Ag2B2TeS2Se [C2] was studied in PBEsol, where its hole mass (harmonic mean over directions) equals 0.462 m_e, its shear modulus (Hill average) equals 27.97 GPa, its Young's modulus (Hill average) equals 75.14 GPa, its highest zone-centre vibration of the computed cell equals 670.3 cm⁻¹, its Poisson's ratio (Hill average) equals 0.343 and its longitudinal speed of sound in a polycrystal equals 4.457 km/s.
Within PBEsol, tetragonal ordered LiSn0.5Ge0.5S2 [I-42m, tetragonal] is found to have a hole mass (harmonic mean over directions) of 1.159 m_e.
Within r2SCAN, AgRhS2 [R3m] (remark: doubtful) is found to have a hole mass (harmonic mean over directions) of 1.845 m_e.
Within LDA, tetragonal Sr2SiO4 [I4/mmm, tetragonal] is found to have a hole mass (harmonic mean over directions) of 1.147 m_e.
Within HSEsol, orthorhombic ordered Cs0.75K0.25H [Cmmm, orthorhombic] (remark: doubtful) is found to have a hole mass (harmonic mean over directions) of 0.666 m_e.
Within r²SCAN+D4, monoclinic Rb2TeO2F4 [C2/m, monoclinic] (remark: doubtful) is found to have a hole mass (harmonic mean over directions) of 4.363 m_e.
CaMg2Se3 [Immm] was studied in SCAN+rVV10, where its hole mass (harmonic mean over directions) equals 0.439 m_e.
Within r2SCAN, monoclinic ordered KNa0.5Rb0.5AgBi [Pm, monoclinic] is found to have a hole mass (harmonic mean over directions) of 1.715 m_e, a highest zone-centre vibration of the computed cell of 168.7 cm⁻¹ and an energy of mixing from K3RbAg2Bi2 and Na3RbAg2Bi2 in the Pm structure of 2.662 meV/atom.
tetragonal ordered Cs0.5Rb0.5Au [P4/mmm, tetragonal] was studied in r2SCAN, where its hole mass (harmonic mean over directions) equals 0.193 m_e.
Within r2SCAN, tetragonal Pb2SiO4 [I4/mmm, tetragonal] is found to have a hole mass (harmonic mean over directions) of 0.817 m_e.
Y2SH4 [R-3m] was studied in PBEsol, where its hole mass (harmonic mean over directions) equals 0.088 m_e, its shear modulus (Hill average) equals 66.22 GPa, its Young's modulus (Hill average) equals 160.9 GPa, its elastic constant C11 equals 208.6 GPa and its elastic constant C12 equals 53.17 GPa.
tetragonal Ca2AlBiO6 [I4/m, tetragonal] was studied in TASK (remark: doubtful), where its hole mass (harmonic mean over directions) equals 1.861 m_e.
LaLu3S8 [P1] was studied in r²SCAN+rVV10, where its hole mass (harmonic mean over directions) equals 1.028 m_e.
Within OFR2, trigonal Rb2SnH6 [P-3m1, trigonal] is found to have a hole mass (harmonic mean over directions) of 0.908 m_e.
Within PBEsol, tetragonal MgCdHgTe3 [P-4m2, tetragonal] is found to have a hole mass (harmonic mean over directions) of 0.163 m_e, a shear modulus (Hill average) of 13.13 GPa, a Young's modulus (Hill average) of 35.48 GPa, an elastic constant C11 of 62.01 GPa and an elastic constant C12 of 23.68 GPa.
Within HSE06, tetragonal Sn4PbTe5 [I4, tetragonal] is found to have a hole mass (harmonic mean over directions) of 0.051 m_e.
Within r2SCAN, rhombohedral Ge2O3 [R-3, rhombohedral] is found to have a hole mass (harmonic mean over directions) of 0.681 m_e.
Within r2SCAN, monoclinic Pb6S2SeTe3 [C2/m, monoclinic] (remark: doubtful) is found to have a hole mass (harmonic mean over directions) of 0.135 m_e.
Within r2SCAN, Mg5Cd3C4 [P-43m] is found to have a hole mass (harmonic mean over directions) of 0.501 m_e and a highest zone-centre vibration of the computed cell of 476.2 cm⁻¹.
Within r²SCAN+rVV10, orthorhombic CoNiVSi3 [I212121, orthorhombic] (remark: doubtful: the gap is so narrow that the bands may be inverted) is found to have a hole mass (harmonic mean over directions) of 0.413 m_e.
Within r2SCAN, monoclinic InAl2As2Sb [Cm, monoclinic] is found to have a hole mass (harmonic mean over directions) of 0.182 m_e and a highest zone-centre vibration of the computed cell of 355.8 cm⁻¹.
Within PBEsol, monoclinic CaPb2TeO6 [C2/m, monoclinic] is found to have a hole mass (harmonic mean over directions) of 1.709 m_e.
Within GFN1-xTB (tight binding), rhombohedral TiSi3C4 [R3m, rhombohedral] is found to have a hole mass (harmonic mean over directions) of 1.169 m_e, a shear modulus (Hill average) of 92.58 GPa, a Young's modulus (Hill average) of 239.0 GPa, an elastic constant C11 of 365.9 GPa and an elastic constant C12 of 130.0 GPa.
Within r²SCAN+D3(BJ), monoclinic C2HgN2Te2 [P21/c, monoclinic] (remark: doubtful: it relaxed to a cell whose proportions differ from the given one's by over 8%) is found to have a hole mass (harmonic mean over directions) of 0.912 m_e.